{"formula": "TlTaO3", "sg": "Pm-3m", "xc": "PBEsol", "shear modulus [GPa]": 110, "Young modulus [GPa]": 281}
{"formula": "Sc3Zr3CoIn2", "sg": "P-62m, #189", "xc": "PBEsol", "shear modulus [GPa]": 41, "Young modulus [GPa]": 106}
{"formula": "monoclinic CoGe", "sg": "C2/m, #12", "xc": "r2SCAN", "shear modulus [GPa]": 96, "Young modulus [GPa]": 242}
{"formula": "AlTeBr", "sg": "Pnnm, #58", "xc": "r2SCAN+rVV10", "shear modulus [GPa]": 11, "Young modulus [GPa]": 28}